DFT results

niobium trialuminide (NbAl3) (space group I4/mmm, No. 139), Ge in solid solution, rich limits from the elemental reference phases or the onset of spontaneous vacancy formation, neglecting secondary compound phases by RPBE on r2SCAN geometries (remark: the same calculation in r2SCAN missed its lab check) -> equilibrium activation energy of diffusion by Al vacancies, from its most stable site (Nb-rich) 2.19 eV, equilibrium activation energy of diffusion by Al vacancies, from its most stable site (Al-rich) 2.74 eV
Al1 Os1 (space group Pm-3m, No. 221), Ti in solid solution, rich limits from the elemental reference phases or the onset of spontaneous vacancy formation, neglecting secondary compound phases by r2SCAN (remark: this method missed its lab check) -> equilibrium activation energy of diffusion by Al vacancies, from its most stable site (Os-rich) 6.80 eV, equilibrium activation energy of diffusion by Al vacancies, from its most stable site (Al-rich) 7.85 eV
Ni2Al3 (space group P-3m1), dissolved Si, rich limits set by the pure elements or spontaneous vacancies, ignoring other compounds by optB86b-vdW on r2SCAN geometries (remark: the same calculation in r2SCAN missed its lab check) -> equilibrium activation energy of diffusion by Al vacancies, from its most stable site (Ni-rich) 2.77 eV, equilibrium activation energy of diffusion by Al vacancies, from its most stable site (Al-rich) 3.80 eV